1. Sr-Ca compound SrCa₁₁ (P6/mmm, hexagonal): DFT (r2SCAN) local magnetic moment on Sr -0.16 μB
2. lanthanum cobalt aluminum germanide (La₂CoAl₄Ge₂) (I4/mmm, tetragonal): DFT (r2SCAN) local magnetic moment on La 0.13 μB, local magnetic moment on Co 0.07 μB
3. FeCr₂V₃(PO₄)₆ (P1, triclinic): r2SCAN+U local magnetic moment on Fe 3.97 μB
4. EuSbF8 (P21/m): DFT (r2SCAN) local magnetic moment on Eu 5.88 μB
5. CeNpSe₂S (Cmcm, orthorhombic): r2SCAN+rVV10 local magnetic moment on Ce 1.02 μB, local magnetic moment on Np 3.59 μB, local magnetic moment on Se -0.05 μB
6. Al₃Np(BO₃)₄ (C2, monoclinic): DFT (r2SCAN) local magnetic moment on Np 3.45 μB
7. Mg2InNpO6 (R3): DFT (r2SCAN) local magnetic moment on Np 1.84 μB
8. KZrTe2 (R3m): r2SCAN+rVV10 local magnetic moment on Zr 0.10 μB
9. Ti-Co-Ni compound Ti₂Co₃Ni₃ (Pmmm, orthorhombic): DFT (r2SCAN) local magnetic moment on Ti -0.43 μB
10. Cs₂IrCl₅F (I4mm, tetragonal): r2SCAN+rVV10 local magnetic moment on Ir 0.47 μB, local magnetic moment on F 0.07 μB
11. MnTa4S8 (P63/mmc): DFT (r2SCAN) local magnetic moment on Mn 4.12 μB; vs experiment: Mn0.25TaS2 (alloy): ordered moment 4.2 μB (for Mn, 4.2 K)
12. LiPuBr3 (P21/m): r2SCAN+U local magnetic moment on Pu 5.58 μB
13. Co2NiPd6 (Fmmm): DFT (r2SCAN) local magnetic moment on Co 2.27 μB, local magnetic moment on Ni 1.02 μB
14. Co₂Fe₃Cr(PO₄)₆ (R3, rhombohedral): r2SCAN+U local magnetic moment on Cr 1.54 μB
15. lithium lanthanum uranium selenide (Li₃LaU₂Se₆) (C2/m, monoclinic): DFT (r2SCAN) local magnetic moment on La 0.06 μB, local magnetic moment on U 2.64 μB
16. thallium strontium copper fluoride (Tl₂SrCu₂F₇) (I4/mmm, tetragonal): DFT (r2SCAN) local magnetic moment on Cu 0.42 μB